MgCd2ZnTe4 (I-4)
functional: DFT-HSE06
calculated direct band gap: 2.066 eV

LaSCl (Pnma)
functional: DD-r2SCANH
calculated direct band gap: 3.230 eV

Ga3BP4 (P-4m2)
functional: DFT-HSE06
calculated direct band gap: 1.448 eV

TiCs2Se3 (Cmcm), (010) in-plane biaxial strain of +2%, no out-of-plane cell relaxation
functional: RS-DDH
calculated direct band gap: 2.512 eV